Compound	Space group	System	Method	Remark	Result
Al₂Ti	Cmmm	Al-rich by 0.2 at.%, lattice parameter a smaller than b	r2SCAN + dilute-defect thermodynamics	this method missed its lab check on diffusion in compounds; uses lower magnetic states in which it wasn't relaxed	Q_eff (E_f + E_m) for diffusion via Ti vacancies, ∥ a, 300 °C 3.04 eV; apparent a-axis diffusion activation energy at 300 °C, Al antisite–vacancy complex mechanism, formation plus migration 2.79 eV; apparent a-axis diffusion activation energy at 300 °C, Ti antisite–vacancy complex mechanism, formation plus migration 5.69 eV
titanium disilicide (TiSi₂)	Cmcm	Ti-rich by 0.2 at.%	r2SCAN + dilute-defect thermodynamics	this method missed its lab check on diffusion in compounds; a lower path may exist	Q_eff for Ti vacancy-mediated diffusion, ∥ b, 300 °C (E_f + E_m) 9.20 eV; effective diffusion activation energy parallel to b at 300 °C, divacancy mechanism, including formation and migration terms 5.95 eV; Q_eff for Ti interstitial-mediated diffusion, ∥ b, 300 °C (E_f + E_m) 6.82 eV